Computed values

| Compound | Symmetry | System | Theory | Result |
|---|---|---|---|---|
| lanthanum copper oxytelluride (LaCuOTe) | P4/nmm | - | PBEsol | lowest optical phonon at the zone centre (negative if imaginary) 26.72 cm⁻¹ |
| CsRb3Gd4O8 | R-3m | - | HSE06 | bulk modulus 81 GPa |
| PdPt2AgO6 | Cmmm | (001)-plane biaxial strain: +2.4%, cell clamped out of plane | r²SCAN | reflectance at 589 nm 37.24 %; refractive index at 589 nm 3.592; extinction coefficient at 589 nm 1.345; refractive index at 193 nm 1.524; extinction coefficient at 193 nm 1.486 |
| AgIn6Sb | P4/mmm | - | MS0 | theoretical band gap 0.00 eV |